Within r²SCAN, Ni impurity at the fcc Cu Σ9[1-10](111)/(-1-15) asymmetric tilt grain boundary (Cu substitutional site, 2.7 Å off the boundary plane, 1 solute/1.00 nm²) (remark: this method missed its lab check) is found to have an impurity segregation energy with respect to the substitutional position in bulk Cu (negative = attractive) of 0.01 eV.